{"compound": "SnCd₃Te₄", "space_group": "I4̄2m", "method": "r2SCAN", "hole effective mass mh* harmonically averaged over directions [m_e]": 0.627}
{"compound": "wurtzite BAs", "space_group": "P63mc", "method": "r2SCAN", "cell length a [Å]": 3.367, "cell parameter along the c axis [Å]": 5.578, "calculated density [g cm⁻³]": 5.197, "average distance from each atom to its closest neighbor [Å]": 2.067, "average distance from As to its 4 nearest neighbors [Å]": 2.072, "measured": "BAs (F-43m): density = 5.22 g/cm³"}
{"compound": "Ca2Rh3Al", "space_group": "R-3m", "method": "PBEsol", "remark": "without LO-TO splitting", "highest optical phonon frequency at Γ [cm⁻¹]": 350}
{"compound": "Nb₂Pt₃", "space_group": "Immm", "method": "HSE06", "electronic density of states near the Fermi level (within about 0.2 eV) [states/eV per atom]": 0.454, "Voigt–Reuss–Hill shear modulus [GPa]": 115.7, "VRH Young's modulus [GPa]": 302.1, "Hill-averaged Poisson ratio": 0.306, "isotropic aggregate VP [km s⁻¹]": 5.063, "speed of sound (shear waves, polycrystal) [km s⁻¹]": 2.678}
{"compound": "SnGeAs2Se2", "space_group": "Pnna", "method": "BEEF-vdW", "V/N [Å^3/atom]": 31}
{"compound": "ScZrBi", "space_group": "P4/nmm", "method": "rVV10", "electronic density of states near the Fermi level (within about 0.2 eV) [states/eV per atom]": 0.967}
{"compound": "Cu2InGaSe2S2", "space_group": "Fmm2", "method": "HSE06", "V/N [Å^3/atom]": 22}
{"compound": "LiMgH₃", "space_group": "R3c", "method": "r2SCAN+D3(BJ)", "ε(0)": 10}
{"compound": "orthorhombic BaF2", "space_group": "Pnma", "method": "r2SCAN", "calculated density [g cm⁻³]": 5.455, "average distance from each atom to its closest neighbor [Å]": 2.632, "cell length a [Å]": 6.679, "lattice parameter b [Å]": 4.035, "cell parameter along the c axis [Å]": 7.921, "mean distance d_avg of the 7 nearest atoms from the Ba site [Å]": 2.673, "measured": "density = 5.409 g/cm³ (orthorhombic)"}
{"compound": "Ta₂NbIr", "space_group": "Fm3̄m", "method": "TPSS", "V/N [Å^3/atom]": 17}
{"compound": "Pt4NiAu", "space_group": "P4/mmm", "method": "r2SCAN-L", "electronic density of states near the Fermi level (within about 0.2 eV) [states/eV per atom]": 0.973, "spin polarization near EF [%]": -17.79, "maximum local spin moment [Bohr magnetons]": 0.943}
{"compound": "Sc₂InAlN₄", "space_group": "R3m", "method": "PBEsol", "lowest optical-branch frequency at the BZ center (negative for an imaginary mode) [cm⁻¹]": 111.9, "mean high-frequency relative permittivity": 9.007, "static refractive index n(0) averaged over directions": 3.001}
{"compound": "Cs₂Pb₂STe₂", "space_group": "C2/m", "method": "PBEsol", "θD from the mean sound velocity [K]": 79.94}
{"compound": "ordered Si₀.₅Ge₀.₂₅Sn₀.₂₅", "space_group": "R3̄m", "method": "PET-MAD-S 1.6 (machine-learned potential)", "V/N [Å^3/atom]": 24}
{"compound": "Zr₃S₂Se₄", "space_group": "P3m1", "method": "HISS", "calculated VBM–CBM gap [eV]": 1.3}
{"compound": "TaRuCo", "space_group": "P6₃/mmc", "method": "HSE06", "calculated VBM–CBM gap [eV]": 0.0}
{"compound": "Hf3TaCN3", "space_group": "Pmmm", "method": "r2SCAN", "calculated VBM–CBM gap [eV]": 0.0}
{"compound": "Hf₆ZnAg₅", "space_group": "Cmm2", "method": "r2SCAN+rVV10", "calculated VBM–CBM gap [eV]": 0.0}
{"compound": "ScZnAlO₄", "space_group": "R3m", "method": "rigid-ion Morse (force field)", "Voigt–Reuss–Hill shear modulus [GPa]": 72.03, "VRH Young's modulus [GPa]": 193.1, "stiffness matrix element C11 [GPa]": 295.1, "stiffness matrix element C12 [GPa]": 162.0, "stiffness matrix element C13 [GPa]": 151.2, "stiffness matrix element C33 [GPa]": 292.1}
{"compound": "Pt₆AuSb", "space_group": "Fm3̄m", "method": "HISS", "lowest optical-branch frequency at the BZ center (negative for an imaginary mode) [cm⁻¹]": -26.89}
{"compound": "ZnWN₂", "space_group": "P6₃/mmc", "system": "-0.75% biaxial strain in the (10-10) plane", "method": "PBEsol", "calculated VBM–CBM gap [eV]": 0.3}
{"compound": "CaLa₂Ir", "space_group": "R3m", "system": "at 4 GPa", "method": "r2SCAN", "dilatation ΔV/V [%]": -13.28}
{"compound": "K₃BiSe₄", "space_group": "Cmmm", "method": "PBEsol", "K0 [GPa]": 23}
{"compound": "Sc2In2Y3N7", "space_group": "R3m", "method": "r2SCAN", "remark": "doubtful", "lattice thermal conductivity κL along c at room temperature [W/mK]": 6.221}
{"compound": "ordered RhCd₀.₅Hg₁.₅", "space_group": "Cmmm", "system": "+3% uniaxial strain along [010]", "method": "r2SCAN", "calculated VBM–CBM gap [eV]": 0.0}
{"compound": "In₄As₃Bi", "space_group": "P4̄3m", "method": "GFN1-xTB (tight binding)", "remark": "without LO-TO splitting", "highest optical phonon frequency at Γ [cm⁻¹]": 201}
{"compound": "cyanogen", "space_group": "Pbca", "system": "at 4 GPa", "method": "HSE06+D3", "calculated Eg (direct) [eV]": 5.431}
{"compound": "Ta₈Au", "space_group": "I4/mmm", "method": "HSE03", "V/N [Å^3/atom]": 18}
{"compound": "ZnGa₄P₄S", "space_group": "R3m", "system": "+1% biaxial strain in the (11-20) plane", "method": "r2SCAN", "remark": "without LO-TO splitting", "highest optical phonon frequency at Γ [cm⁻¹]": 378}
{"compound": "Al₃GaSb₂Bi₂", "space_group": "Fmm2", "system": "-2% uniaxial strain along [010]", "method": "PBEsol", "remark": "without LO-TO splitting", "highest optical phonon frequency at Γ [cm⁻¹]": 318}
{"compound": "silicon carbide", "space_group": "Cmmm", "system": "+0.8% biaxial strain in the (001) plane", "method": "r2SCAN+D3(BJ)", "ΔE vs. the undeformed cell [meV atom⁻¹]": 1.609, "mean in-plane normal stress in the tension-positive convention [GPa]": 2.296}
{"compound": "HfTiMoPd", "space_group": "P4mm", "method": "PET-OMat-S (machine-learned potential)", "lowest optical-branch frequency at the BZ center (negative for an imaginary mode) [cm⁻¹]": 102.6}